Simulation summary

Q: What does r2SCAN give for Th2N2Te (space group I4/mmm)?
A: The gap slope with pressure is -22.9 meV/GPa, the calculated gap slope with log volume is 1.85 eV, the calculated least direct gap slope with log volume is 1.85 eV and the hydrostatic bulk modulus is 81.0 GPa.

Q: What does r2SCAN give for LLF (space group I41/a)?
A: The gap slope with pressure is 27.2 meV/GPa, the calculated gap slope with log volume is -2.50 eV, the calculated least direct gap slope with log volume is -2.35 eV and the hydrostatic bulk modulus is 92.2 GPa.
When it is measured, the bulk modulus is 85 GPa (scheelite, 298 K, Birch-Murnaghan fit, synchrotron powder XRD).

Q: What does r2SCAN+rVV10 give for C10H10AgBF4N4S (space group P21212)?
A: The gap slope with pressure is -31.1 meV/GPa, the calculated gap slope with log volume is 0.54 eV, the calculated least direct gap slope with log volume is 0.49 eV and the hydrostatic bulk modulus is 17.3 GPa.

Q: What does r2SCAN give for YAg2ScSe4 (space group P2/m)?
A: The gap slope with pressure is -21.1 meV/GPa, the calculated gap slope with log volume is 1.33 eV, the calculated least direct gap slope with log volume is 1.30 eV and the hydrostatic bulk modulus is 63.3 GPa.

Task: estimate the r2SCAN+rVV10 result for RbLi2(NH2)3 (space group Cmcm).
Answer: gap slope with pressure 124 meV/GPa, calculated gap slope with log volume -2.87 eV, calculated least direct gap slope with log volume -2.87 eV and hydrostatic bulk modulus 23.1 GPa

Task: estimate the r2SCAN result for alpha-LaS2 (space group P21/c).
Answer: gap slope with pressure -50.7 meV/GPa, calculated gap slope with log volume 3.67 eV, calculated least direct gap slope with log volume 3.63 eV and hydrostatic bulk modulus 72.5 GPa

Task: estimate the r2SCAN result for Ag2ZrF6 (space group P42/mnm).
Answer: gap slope with pressure -42.4 meV/GPa, calculated gap slope with log volume 2.02 eV, calculated least direct gap slope with log volume 2.02 eV and hydrostatic bulk modulus 47.6 GPa

Q: What does r2SCAN give for K2NdP5O15 (space group Cc) (remark: 4f levels left out)?
A: The gap slope with pressure is 68.4 meV/GPa, the calculated gap slope with log volume is -3.55 eV, the calculated least direct gap slope with log volume is -3.11 eV and the hydrostatic bulk modulus is 51.9 GPa.